DFT results

1. a-InGaZnO4 (low density, 4.75 g/cc), O atom (bonded to 2 In, 1 Ga and 1 Zn; 2.70 Å from the defect) at an O vacancy holding one H (charge -1; as H on metal; the missing O was bonded to 1 In and 2 Ga; nearest metals Ga at 1.6 Å, Ga at 1.8 Å, In at 2.3 Å, Zn at 3.2 Å and Zn at 3.2 Å): r2SCAN (remark: such values missed their lab check; a learned potential made the glass; metals trap two of the electrons, and in HSE06 such forms are almost never as stable as charge +1) ¹⁷O quadrupole coupling constant (C_Q) 3.96 MHz, asymmetry parameter η of the electric field gradient tensor 0.64
2. amorphous InZnO_x (In/Zn = 2/1), O atom (bonded to 2 In and 2 Zn; 3.70 Å from the defect) at interstitial H (charge -1; as a hydroxyl; nearest metals Zn at 2.3 Å, Zn at 2.5 Å, In at 2.7 Å, In at 2.9 Å and In at 2.9 Å): LAK on r²SCAN geometries (remark: such values missed their lab check; a learned potential made the glass; it may ionize in a larger cell; metals trap two of the electrons, and in HSE06 such forms are almost never as stable as charge +1; includes a lasting rearrangement of the glass) ¹⁷O quadrupole coupling constant (C_Q) 1.80 MHz
3. amorphous InGaO_x (In/Ga = 1/5), O atom (bonded to 1 In and 2 Ga; 3.68 Å from the defect) at an O vacancy (charge 0; the missing O was bonded to 2 In and 2 Ga; nearest metals In at 2.0 Å, In at 2.0 Å, Ga at 2.1 Å, Ga at 2.5 Å and Ga at 3.1 Å): HSE06 on r²SCAN geometries (remark: such values missed their lab check; a learned potential made the glass) ¹⁷O quadrupole coupling constant (C_Q) 5.68 MHz
4. amorphous InZnO_x (In/Zn = 1/3), O atom (bonded to 1 In and 3 Zn at 2.00 to 2.12 Å), defect-free, quenched sample 4: LAK on r²SCAN geometries (remark: such values missed their lab check; a learned potential made the glass; the sign means little, as η is near 1) ¹⁷O quadrupole coupling constant (C_Q) 1.36 MHz